Calculated properties

According to r²SCAN+rVV10 with HSE06 band edges, the Ti-terminated PbTiO3 (100)/Pd (001) interface has an n-type SBH of 1.41 eV.

At the r²SCAN+rVV10 with HSE06 band edges level, a CsCl-type PrHg (110) contact on tetragonal CaO2 (001) (remark: this method failed a lab check: a barrier's change between two metals on one substrate; 4f levels left out) shows an n-type SBH of 1.47 eV and a p-type SBH of 3.64 eV.

At the r²SCAN+rVV10 with HSE06 band edges level, a cubic LaS (100) contact on cubic Ho2O3 (110) (remark: this method failed a lab check: a barrier's change between two metals on one substrate; 4f levels left out) shows an n-type SBH of 0.776 eV and a p-type SBH of 4.76 eV.

At the r²SCAN+rVV10 with HSE06 band edges level, an antifluorite Ir2P (100) contact on tetragonal Sr3Ti2O7 (001) (remark: this method failed a lab check: a barrier's change between two metals on one substrate) shows an n-type SBH of 0.0136 eV and a p-type SBH of 3.44 eV.

At the r²SCAN+rVV10 with HSE06 band edges level, 1L MoTe2 in contact with Cr (110) (remark: this method failed a lab check: a barrier's change between two contacts, against spectra) shows an n-type SBH of 0.718 eV and a p-type SBH of 0.658 eV.

According to r²SCAN+rVV10 with HSE06 band edges, Bi(0001) on ZrO2(001) (baddeleyite structure) has an n-type SBH of 1.67 eV.

At the r²SCAN+rVV10 with HSE06 band edges level, a hcp Tl (0001) contact on tetragonal LaCuOSe (100) (remark: this method failed a lab check: a barrier's change between two metals on one substrate) shows an n-type SBH of 1.45 eV and a p-type SBH of 1.17 eV.

At the r²SCAN+rVV10 with HSE06 band edges level, a hexagonal Mg (10-11) contact on tetragonal LaCuOS (101) (remark: this method failed a lab check: a barrier's change between two metals on one substrate) shows an n-type SBH of 0.908 eV and a p-type SBH of 1.95 eV.

According to r²SCAN+rVV10 with HSE06 band edges, a CsCl-type TmTl (100) contact on tetragonal AgIn5Se8 (001), lattice match 2 (remark: this method failed a lab check: a barrier's change between two metals on one substrate; 4f levels left out) has an n-type SBH of 0.328 eV and a p-type SBH of 0.853 eV.

At the r²SCAN+rVV10 with HSE06 band edges level, an orthorhombic TiSi (001) contact on TiO2 (110) [P42/mnm] (remark: this method failed a lab check: a barrier's change between two metals on one substrate) shows an n-type SBH of 0.404 eV and a p-type SBH of 2.97 eV.

According to r²SCAN with HSE06 band edges, Pt2Si on top of Ge (001) has an n-type SBH of 0.682 eV and a p-type SBH of -0.0290 eV.

At the r²SCAN+rVV10 with HSE06 band edges level, P63/mmc Ti2AlC(0001) on Pnma Sb2Se3(101) (remark: this method failed a lab check: a barrier's change between two metals on one substrate) shows an n-type SBH of 0.620 eV and a p-type SBH of 0.721 eV.

At the r²SCAN+rVV10 with HSE06 band edges level, TiAl(101) on KCl(110) (rock salt structure) shows an n-type SBH of 1.38 eV.

According to r²SCAN+rVV10 with HSE06 band edges, a rhombohedral Ti5Al2C3 (0001) contact on monoclinic HfSe3 (001) (remark: this method failed a lab check: a barrier's change between two metals on one substrate) has an n-type SBH of -0.0332 eV and a p-type SBH of 0.860 eV.

At the r²SCAN+rVV10 with HSE06 band edges level, a body-centered tetragonal In (101) contact on trigonal Te (10-10) (remark: this method failed a lab check: a barrier's change between two metals on one substrate) shows an n-type SBH of 0.491 eV and a p-type SBH of -0.0791 eV.

According to r²SCAN+rVV10 with HSE06 band edges, R-3 Mo3Te4(10-11) on Pmc21 AlGaN2(010) [wurtzite (10-10)] (remark: this method failed a lab check: a barrier's change between two metals on one substrate) has an n-type SBH of 2.63 eV and a p-type SBH of 1.76 eV.

At the r²SCAN+rVV10 with HSE06 band edges level, an orthorhombic W2C (010) contact on trigonal CaSb2O6 (10-11) (remark: this method failed a lab check: a barrier's change between two metals on one substrate) shows an n-type SBH of 0.153 eV and a p-type SBH of 4.65 eV.

At the r²SCAN+rVV10 with HSE06 band edges level, Fm-3m La(100) on I-4 Cu2ZnSnS4(100) (remark: this method failed a lab check: a barrier's change between two metals on one substrate) shows an n-type SBH of 0.248 eV and a p-type SBH of 1.08 eV.

According to r²SCAN with HSE06 band edges, Tb on top of AlP (001) (remark: this method failed a lab check: a barrier's change between two contacts on one III–V crystal; this method failed a lab check: a barrier's change between two nitrides or other such compounds on Si or Ge; 4f levels left out) has an n-type SBH of 0.176 eV and a p-type SBH of 2.08 eV.

At the r²SCAN+rVV10 with HSE06 band edges level, the SrF2 (111)/CoAl (110) interface shows an n-type SBH of 3.18 eV.

At the r²SCAN+rVV10 with HSE06 band edges level, 1L WSSe (S side down) in contact with NiSi2 (111) (remark: this method failed a lab check: a barrier's change between two contacts, against spectra) shows an n-type SBH of 0.482 eV and a p-type SBH of 1.45 eV.

According to r²SCAN with hybrid band edges, the TiO2/GaN interface (remark: a learned potential made the glass; this method failed a lab check: barrier for electrons) has a CBM of TiO2 relative to GaN of 0.583 eV. Experiment gives the interface of GaN with TiO2 a conduction band offset of 0.34 eV (GaN's edge is the higher, oxidised Ti film, XPS).

According to r²SCAN+rVV10 with HSE06 band edges, a D022 NbGa3 (001) contact on TiO2 (112) [I41/amd] (remark: this method failed a lab check: a barrier's change between two metals on one substrate) has an n-type SBH of 0.262 eV and a p-type SBH of 3.33 eV.

According to r²SCAN+rVV10 with HSE06 band edges, 1L HfSe2 in contact with Pd (111) (remark: this method failed a lab check: a barrier's change between two contacts, against spectra) has an n-type SBH of 0.402 eV and a p-type SBH of 0.734 eV.

According to r²SCAN+rVV10 with HSE06 band edges, 1L WS2 in contact with Pt (111) (remark: this method failed a lab check: a barrier's change between two contacts, against spectra) has an n-type SBH of 1.06 eV and a p-type SBH of 1.00 eV.

At the r²SCAN with HSE06 band edges level, WSi2 on top of Ge (001) shows an n-type SBH of 0.671 eV and a p-type SBH of -0.0188 eV.

At the r²SCAN+rVV10 with HSE06 band edges level, Pm-3n Mo3Si(110) on F-43m ZnS(110) (remark: this method failed a lab check: a barrier's change between two metals on one substrate) shows an n-type SBH of 1.46 eV and a p-type SBH of 1.95 eV.

At the r²SCAN+rVV10 with HSE06 band edges level, a cubic YIr2 (100) contact on hexagonal GaN (11-20) (remark: this method failed a lab check: a barrier's change between two metals on one substrate) shows an n-type SBH of 1.23 eV and a p-type SBH of 1.97 eV.

At the r²SCAN+rVV10 with HSE06 band edges level, a trigonal ZrTe2 (0001) contact on orthorhombic Zn2SnO4 (011) [spinel (111)], lattice match 2 (remark: this method failed a lab check: a barrier's change between two metals on one substrate) shows an n-type SBH of 0.129 eV and a p-type SBH of 2.69 eV.

At the r²SCAN+rVV10 with HSE06 band edges level, a fcc Al (111) contact on rhombohedral GaF3 (0001) (remark: this method failed a lab check: a barrier's change between two metals on one substrate) shows an n-type SBH of 1.53 eV and a p-type SBH of 6.23 eV.

At the r²SCAN+rVV10 with HSE06 band edges level, a cubic ZrRu (110) contact on ilmenite-type CaSnO3 (10-14) (remark: this method failed a lab check: a barrier's change between two metals on one substrate) shows an n-type SBH of 0.237 eV and a p-type SBH of 4.57 eV.

At the r²SCAN+rVV10 with HSE06 band edges level, monolayer MoS2 on WSi2(110) (remark: the sheet didn't stay whole; this method failed a lab check: a barrier's change between two contacts, against spectra) shows an n-type SBH of 0.543 eV and a p-type SBH of 1.53 eV.